{"formula": "LiAuH2", "sg": "R-3m", "xc": "rev-vdW-DF2", "me* [m₀]": 0.08}
{"formula": "ZrSn2S5Se", "sg": "Cm", "xc": "r²SCAN+D3(BJ)", "me* [m₀]": 0.86}
{"formula": "ScSeCl", "sg": "Pmmn", "case": "sheet, 2 layers", "xc": "DFT-r2SCAN", "me* [m₀]": 1.65}
{"formula": "Co2Cs4SeS3F2", "sg": "Cm", "xc": "DFT-PBEsol", "remark": "doubtful", "me* [m₀]": 1.99}
{"formula": "4H-AgI", "sg": "P63mc", "case": "sheet, 4 layers", "xc": "HISS", "me* [m₀]": 0.29}
{"formula": "AlScY2O6", "sg": "P2_1/c", "xc": "vdW-DF3-opt2", "me* [m₀]": 1.30}
{"formula": "KH2MnPO5", "sg": "Pmn21", "xc": "LDA+U", "remark": "not the ground state", "me* [m₀]": 0.47}
{"formula": "Al3Ga2InSb6", "sg": "R3", "xc": "DFT-r2SCAN", "me* [m₀]": 0.07}
{"formula": "BiCd2SbO6", "sg": "R3", "xc": "DFT (LDA)", "me* [m₀]": 1.01}
{"formula": "PbTi2O5", "sg": "Pmmn", "xc": "WC", "remark": "doubtful", "me* [m₀]": 1.46}
{"formula": "indium(II) sulfide (InS)", "sg": "R-3m", "xc": "rVV10", "me* [m₀]": 0.09, "measured": "InS (orthorhombic, Pnnm): electron mass 0.4 m_e"}
{"formula": "Cs2AcBiTe4", "sg": "P2/m", "xc": "DFT-r2SCAN", "remark": "doubtful", "me* [m₀]": 0.29}
{"formula": "Sn2SiN4", "sg": "Imma", "xc": "SOGGA", "me* [m₀]": 0.17}
{"formula": "Na2SeS", "sg": "P6_3mc", "xc": "mTASK", "me* [m₀]": 0.62}
{"formula": "K2Mg2AsBi", "sg": "P4mm", "xc": "r²SCAN+SOC", "me* [m₀]": 0.13}
{"formula": "HfSi3O8", "sg": "Immm", "xc": "DFT-r2SCAN", "me* [m₀]": 0.85}
{"formula": "BiSbS2I2", "sg": "Pmn21", "case": "sheet, 1 layer", "xc": "DFT (LDA)", "me* [m₀]": 0.26}
{"formula": "MoSeTe", "sg": "Pnnm", "xc": "rVV10", "me* [m₀]": 0.55}
{"formula": "Ga2SeS", "sg": "R3m", "xc": "rev-vdW-DF2", "me* [m₀]": 0.15}
{"formula": "Hg2Zn3Se3Te2", "sg": "Cm", "xc": "r²SCAN+D3(BJ)-ATM", "me* [m₀]": 0.05}
{"formula": "Zn4TeSe3", "sg": "I4mm", "xc": "r²SCAN+rVV10", "me* [m₀]": 0.32}
{"formula": "TlBeBr3", "sg": "C2/m", "xc": "HISS+SOC", "me* [m₀]": 0.65}
{"formula": "AlIn4P3Sb2", "sg": "Imm2", "xc": "DFT-r2SCAN", "me* [m₀]": 0.07}
{"formula": "WMoAgLaO8", "sg": "I-4", "xc": "DFT-r2SCAN", "me* [m₀]": 2.05}